compound	space group	method	remark	energy of mixing ΔE_mix (reference states: PbO and BaO, both in space group Pbcm) [meV/atom]
Ba3PbO4	Amm2	rSCAN	doubtful: it includes the strain energy of another functional's geometry	-28.25
BaPbO₂	Pmc2₁	SevenNet-l3i5+D3(BJ) (machine-learned potential)	doubtful: the cell and its end members may not have kept one structure	-31.82